Calculated properties

According to harmonic transition-state theory on RPBE//rev-vdW-DF2, bond scission in SiCl<sub>3</sub>F* yielding SiCl<sub>3</sub>* + F* on hexagonal MoSi<sub>2</sub>(10-11) terminated by Si atoms has a log₁₀(k_−1/s⁻¹), reverse step, per site with θ = 1 for each reacting adsorbate, T = 300 °C of 2.3 and a log10 of the reactive sticking coefficient at 300 °C of -16.7.

According to harmonic transition-state theory on RPBE//rev-vdW-DF2, the reaction HCOOH* + O* → HCOO* + OH* on Mo(110) precovered with 10.7 O per nm² (1.12 nm² cell) (remark: the layer has a lower arrangement that the search missed) has a log₁₀(k_−1/s⁻¹), reverse step, per site with θ = 1 for each reacting adsorbate, T = 300 °C of 8.0.

At the harmonic transition-state theory on RPBE//rev-vdW-DF2 level, the reaction SiBrCl3* → SiCl3* + Br* on Si-terminated C54-TiSi2(111) shows a log₁₀(k_−1/s⁻¹), reverse step, per site with θ = 1 for each reacting adsorbate, T = 300 °C of 2.2 and a log10 of the reactive sticking coefficient at 300 °C of -12.6.

According to harmonic transition-state theory on optB88-vdW//rev-vdW-DF2, the reaction H2O* + O* → 2 OH* on Ru(0001) precovered with 11.8 O per nm² (A = 1.02 nm²) (remark: the same calculation in rev-vdW-DF2 missed its lab check on clean surfaces' barriers) has a log₁₀(k_−1/s⁻¹), reverse step, per site with θ = 1 for each reacting adsorbate, T = 300 °C of 9.0.